DFT results

crystal; symmetry; case; method; result
double perovskite Cs2NaBiBr6; -; -; the Bethe-Salpeter equation (on r2SCAN's bands); "Eb^BSE (lowest singlet exciton) 0.757 eV; singlet–triplet energy gap ΔEST 645.7 meV"
anti-CdCl2-type Cs2O; R-3m; -; the Bethe-Salpeter equation (on r2SCAN's bands); "Eb^BSE (lowest singlet exciton) 0.358 eV; E(first bright exciton) − E(S1) 0.000 meV; total oscillator strength density of the lowest-lying bright exciton 0.76 per nm³; oscillator strength f of the lowest-energy bright exciton, maximized over light polarization 1.1 per nm³; singlet–triplet energy gap ΔEST 15.8 meV"
monoclinic Ba2PbO3; Cm; -; the Bethe-Salpeter equation (on r2SCAN's bands); "Eb^BSE (lowest singlet exciton) 0.596 eV; E(first bright exciton) − E(S1) 0.000 meV; total oscillator strength density of the lowest-lying bright exciton 1.64 per nm³; oscillator strength f of the lowest-energy bright exciton, maximized over light polarization 4.9 per nm³; singlet–triplet energy gap ΔEST 267.1 meV"
SmSI-type hafnium nitride chloride; -; -; the Bethe-Salpeter equation (on r2SCAN's bands); "Eb^BSE (lowest singlet exciton) 0.485 eV; singlet–triplet energy gap ΔEST 43.4 meV"
tetragonal cesium uranate; I4/mmm; -; the Bethe-Salpeter equation (on r2SCAN's bands); "Eb^BSE (lowest singlet exciton) 1.227 eV; E(first bright exciton) − E(S1) 776 meV; total oscillator strength density of the lowest-lying bright exciton 1.83 per nm³; singlet–triplet energy gap ΔEST 565.7 meV"
CsClO3; R3m; gap: HSE06; the Bethe-Salpeter equation (on r2SCAN's bands); "Eb^BSE (lowest singlet exciton) 2.770 eV; E(first non-dark singlet) − E(S1) 0.000 meV; singlet–triplet energy gap ΔEST 1048.6 meV"
Cd(OH)2; P-3m1; -; the Bethe-Salpeter equation (on r2SCAN's bands); "Eb^BSE (lowest singlet exciton) 0.486 eV; singlet–triplet energy gap ΔEST 54.0 meV"
monoclinic lithium yttrium iodide; C2; -; the Bethe-Salpeter equation (on r2SCAN's bands); "Eb^BSE (lowest singlet exciton) 0.695 eV; E(first bright exciton) − E(S1) 84 meV; total oscillator strength density of the lowest-lying bright exciton 0.24 per nm³; oscillator strength f of the lowest-energy bright exciton, maximized over light polarization 0.7 per nm³; singlet–triplet energy gap ΔEST 151.0 meV"
zircon-type BVO; -; -; the Bethe-Salpeter equation (on r2SCAN's bands); "Eb^BSE (lowest singlet exciton) 0.425 eV; E(first bright exciton) − E(S1) 0.000 meV; total oscillator strength density of the lowest-lying bright exciton 2.34 per nm³; singlet–triplet energy gap ΔEST 91.4 meV"
brannerite-type magnesium metavanadate; -; gap: G0W0; the Bethe-Salpeter equation (on r2SCAN's bands); "Eb^BSE (lowest singlet exciton) 0.944 eV; E(first bright exciton) − E(S1) 0.000 meV; E(first non-dark singlet) − E(S1) 0.000 meV; total oscillator strength density of the lowest-lying bright exciton 0.29 per nm³; oscillator strength f of the lowest-energy bright exciton, maximized over light polarization 0.9 per nm³; singlet–triplet energy gap ΔEST 401.4 meV"
orthorhombic CsHBrCl; Pmmn; -; the Bethe-Salpeter equation (on r2SCAN's bands); "Eb^BSE (lowest singlet exciton) 1.266 eV; E(first bright exciton) − E(S1) 0.000 meV; E(first non-dark singlet) − E(S1) 0.000 meV; total oscillator strength density of the lowest-lying bright exciton 0.30 per nm³; oscillator strength f of the lowest-energy bright exciton, maximized over light polarization 0.9 per nm³; singlet–triplet energy gap ΔEST 832.6 meV"
tetragonal Na2TlTaSe4; I-42m; -; the Bethe-Salpeter equation (on r2SCAN's bands); "Eb^BSE (lowest singlet exciton) 0.232 eV; E(first bright exciton) − E(S1) 0.000 meV; total oscillator strength density of the lowest-lying bright exciton 0.56 per nm³; oscillator strength f of the lowest-energy bright exciton, maximized over light polarization 1.7 per nm³"
rhombohedral barium hexafluorotitanate; R-3m; -; the Bethe-Salpeter equation (on r2SCAN's bands); "Eb^BSE (lowest singlet exciton) 3.124 eV; E(first bright exciton) − E(S1) 668 meV; E(first non-dark singlet) − E(S1) 460 meV; total oscillator strength density of the lowest-lying bright exciton 0.33 per nm³; oscillator strength f of the lowest-energy bright exciton, maximized over light polarization 0.5 per nm³; singlet–triplet energy gap ΔEST 201.4 meV"
rhombohedral phosphorus tribromide; R-3; -; the Bethe-Salpeter equation (on r2SCAN's bands); "Eb^BSE (lowest singlet exciton) 1.422 eV; singlet–triplet energy gap ΔEST 601.0 meV"
tetragonal germania; I-42d; gap: G0W0; the Bethe-Salpeter equation (on r2SCAN's bands); "Eb^BSE (lowest singlet exciton) 1.129 eV; E(first bright exciton) − E(S1) 0.000 meV; total oscillator strength density of the lowest-lying bright exciton 0.26 per nm³; oscillator strength f of the lowest-energy bright exciton, maximized over light polarization 0.4 per nm³; singlet–triplet energy gap ΔEST 384.4 meV"
cubic Tl2TiCl6; Fm-3m; -; the Bethe-Salpeter equation (on r2SCAN's bands); "Eb^BSE (lowest singlet exciton) 1.110 eV; E(first bright exciton) − E(S1) 302 meV; total oscillator strength density of the lowest-lying bright exciton 1.28 per nm³; singlet–triplet energy gap ΔEST 158.7 meV"
orthorhombic Ba2OBr2; Ibam; -; the Bethe-Salpeter equation (on r2SCAN's bands); "Eb^BSE (lowest singlet exciton) 0.752 eV; E(first bright exciton) − E(S1) 435 meV; total oscillator strength density of the lowest-lying bright exciton 0.19 per nm³; oscillator strength f of the lowest-energy bright exciton, maximized over light polarization 0.6 per nm³; singlet–triplet energy gap ΔEST 51.4 meV"
α-gallium fluoride; -; -; the Bethe-Salpeter equation (on r2SCAN's bands); "Eb^BSE (lowest singlet exciton) 1.324 eV; E(first bright exciton) − E(S1) 251 meV; total oscillator strength density of the lowest-lying bright exciton 1.95 per nm³; oscillator strength f of the lowest-energy bright exciton, maximized over light polarization 2.9 per nm³; singlet–triplet energy gap ΔEST 265.3 meV"
elpasolite Cs2KScCl6; -; -; the Bethe-Salpeter equation (on r2SCAN's bands); "Eb^BSE (lowest singlet exciton) 2.115 eV; E(first bright exciton) − E(S1) 408 meV; total oscillator strength density of the lowest-lying bright exciton 1.11 per nm³; oscillator strength f of the lowest-energy bright exciton, maximized over light polarization 1.1 per nm³; singlet–triplet energy gap ΔEST 131.0 meV"
tetragonal (NH4)2PdCl4; P422; -; the Bethe-Salpeter equation (on r2SCAN's bands); "Eb^BSE (lowest singlet exciton) 2.531 eV; E(first bright exciton) − E(S1) 2105 meV; total oscillator strength density of the lowest-lying bright exciton 0.39 per nm³; oscillator strength f of the lowest-energy bright exciton, maximized over light polarization 0.6 per nm³; exciton energy difference E(S1) − E(T1) 598.2 meV"
KBiO2; C2/c; gap: HSE06; the Bethe-Salpeter equation (on r2SCAN's bands); "Eb^BSE (lowest singlet exciton) 0.392 eV; E(first non-dark singlet) − E(S1) 354 meV; singlet–triplet energy gap ΔEST 112.3 meV"
CrO3; Ama2; -; the Bethe-Salpeter equation (on r2SCAN's bands); "Eb^BSE (lowest singlet exciton) 1.666 eV; E(first bright exciton) − E(S1) 0.000 meV; E(first non-dark singlet) − E(S1) 0.000 meV; total oscillator strength density of the lowest-lying bright exciton 0.18 per nm³; oscillator strength f of the lowest-energy bright exciton, maximized over light polarization 0.5 per nm³; singlet–triplet energy gap ΔEST 529.0 meV"
tetragonal lithium hydroxide; P4/nmm; -; the Bethe-Salpeter equation (on r2SCAN's bands); "Eb^BSE (lowest singlet exciton) 1.491 eV; E(first bright exciton) − E(S1) 0.000 meV; E(first non-dark singlet) − E(S1) 0.000 meV; total oscillator strength density of the lowest-lying bright exciton 5.14 per nm³; oscillator strength f of the lowest-energy bright exciton, maximized over light polarization 7.7 per nm³; singlet–triplet energy gap ΔEST 266.4 meV"
Li3NbS4; I-42m; gap: HSE06; the Bethe-Salpeter equation (on r2SCAN's bands); "Eb^BSE (lowest singlet exciton) 1.287 eV; E(first bright exciton) − E(S1) 249 meV; total oscillator strength density of the lowest-lying bright exciton 0.82 per nm³; singlet–triplet energy gap ΔEST 263.7 meV"